{"compound": "tantalum niobium carbide (Ta2Nb2C3)", "space_group": "C2/m", "method": "DFT (r2SCAN)", "Ta 5d projected DOS at the Fermi level (states/eV per Ta atom)": 0.57, "Nb 4d projected DOS at the Fermi level (states/eV per Nb atom)": 0.57, "C 2p projected DOS at the Fermi level (states/eV per C atom)": 0.10}
{"compound": "ordered SrIn0.5Ga0.5", "space_group": "P4/mmm", "method": "DFT (r2SCAN)", "Sr 4d projected DOS at the Fermi level (states/eV per Sr atom)": 0.17, "In 5s projected DOS at the Fermi level (states/eV per In atom)": 0.020, "In 5p projected DOS at the Fermi level (states/eV per In atom)": 0.26, "Ga 4s projected DOS at the Fermi level (states/eV per Ga atom)": 0.020, "Ga 4p projected DOS at the Fermi level (states/eV per Ga atom)": 0.21}
{"compound": "lithium copper uranium telluride (LiCuUTe3)", "space_group": "P2_1/m", "method": "r²SCAN+rVV10", "Cu 3d projected DOS at the Fermi level (states/eV per Cu atom)": 0.035, "U 6d projected DOS at the Fermi level (states/eV per U atom)": 0.085, "U 5f projected DOS at the Fermi level (states/eV per U atom)": 0.98, "Te 5s projected DOS at the Fermi level (states/eV per Te atom)": 0.004, "Te 5p projected DOS at the Fermi level (states/eV per Te atom)": 0.082}
{"compound": "AsCHfTa", "space_group": "P-3m1", "method": "DFT (r2SCAN)", "Hf 5d projected DOS at the Fermi level (states/eV per Hf atom)": 0.26, "Ta 5d projected DOS at the Fermi level (states/eV per Ta atom)": 0.18, "C 2p projected DOS at the Fermi level (states/eV per C atom)": 0.034, "As 4s projected DOS at the Fermi level (states/eV per As atom)": 0.005, "As 4p projected DOS at the Fermi level (states/eV per As atom)": 0.086}
{"compound": "intermetallic Pd6AuZn3", "space_group": "P2_1/m", "method": "DFT (r2SCAN)", "Pd 4d projected DOS at the Fermi level (states/eV per Pd atom)": 0.22, "Au 5d projected DOS at the Fermi level (states/eV per Au atom)": 0.15, "Zn 3d projected DOS at the Fermi level (states/eV per Zn atom)": 0.006}
{"compound": "erbium antimonide (Er4Sb3)", "space_group": "I-43d", "method": "r²SCAN+rVV10", "Er 5d projected DOS at the Fermi level (states/eV per Er atom)": 1.29, "Sb 5s projected DOS at the Fermi level (states/eV per Sb atom)": 0.009, "Sb 5p projected DOS at the Fermi level (states/eV per Sb atom)": 0.14}
{"compound": "hafnium rhodium antimonide (Hf2Rh5Sb)", "space_group": "Pbam", "method": "DFT (r2SCAN)", "Hf 5d projected DOS at the Fermi level (states/eV per Hf atom)": 0.024, "Rh 4d projected DOS at the Fermi level (states/eV per Rh atom)": 0.077, "Sb 5s projected DOS at the Fermi level (states/eV per Sb atom)": 0.006, "Sb 5p projected DOS at the Fermi level (states/eV per Sb atom)": 0.028}
{"compound": "intermetallic Mg14NiBi", "space_group": "P-6m2", "method": "DFT (r2SCAN)", "Ni 3d projected DOS at the Fermi level (states/eV per Ni atom)": 0.56, "Bi 6s projected DOS at the Fermi level (states/eV per Bi atom)": 0.017, "Bi 6p projected DOS at the Fermi level (states/eV per Bi atom)": 0.42}
{"compound": "intermetallic Fe5IrAl6", "space_group": "Cmmm", "method": "DFT (r2SCAN)", "Fe 3d projected DOS at the Fermi level (states/eV per Fe atom)": 0.45, "Ir 5d projected DOS at the Fermi level (states/eV per Ir atom)": 0.17, "Al 3p projected DOS at the Fermi level (states/eV per Al atom)": 0.10}
{"compound": "intermetallic Zr2AuAl", "space_group": "P4/mmm", "method": "DFT (r2SCAN)", "Zr 4d projected DOS at the Fermi level (states/eV per Zr atom)": 1.30, "Au 5d projected DOS at the Fermi level (states/eV per Au atom)": 0.11, "Al 3p projected DOS at the Fermi level (states/eV per Al atom)": 0.19}
{"compound": "intermetallic MgZr5", "space_group": "Cmmm", "method": "DFT (r2SCAN)", "Zr 4d projected DOS at the Fermi level (states/eV per Zr atom)": 1.06}
{"compound": "potassium calcium plutonium oxide (K3CaPu2O6)", "space_group": "C2/m", "method": "r²SCAN+U", "Ca 3d projected DOS at the Fermi level (states/eV per Ca atom)": 0.031, "Pu 6d projected DOS at the Fermi level (states/eV per Pu atom)": 0.033, "Pu 5f projected DOS at the Fermi level (states/eV per Pu atom)": 1.63, "O 2p projected DOS at the Fermi level (states/eV per O atom)": 0.045}
{"compound": "BaZr3Se6", "space_group": "P21/m", "method": "r²SCAN+rVV10", "Ba 5d projected DOS at the Fermi level (states/eV per Ba atom)": 0.10, "Zr 4d projected DOS at the Fermi level (states/eV per Zr atom)": 0.77, "Se 4p projected DOS at the Fermi level (states/eV per Se atom)": 0.063}
{"compound": "intermetallic La2Cu", "space_group": "I4/mmm", "method": "DFT (r2SCAN)", "La 5d projected DOS at the Fermi level (states/eV per La atom)": 1.06, "La 4f projected DOS at the Fermi level (states/eV per La atom)": 0.11, "Cu 3d projected DOS at the Fermi level (states/eV per Cu atom)": 0.14}
{"compound": "intermetallic Mg6PdGa3", "space_group": "P2_1/m", "method": "DFT (r2SCAN)", "Pd 4d projected DOS at the Fermi level (states/eV per Pd atom)": 0.10, "Ga 4s projected DOS at the Fermi level (states/eV per Ga atom)": 0.095, "Ga 4p projected DOS at the Fermi level (states/eV per Ga atom)": 0.41}
{"compound": "As3Se4Y8", "space_group": "C2/m", "method": "r²SCAN+rVV10", "Y 4d projected DOS at the Fermi level (states/eV per Y atom)": 0.61, "As 4s projected DOS at the Fermi level (states/eV per As atom)": 0.003, "As 4p projected DOS at the Fermi level (states/eV per As atom)": 0.086, "Se 4p projected DOS at the Fermi level (states/eV per Se atom)": 0.058}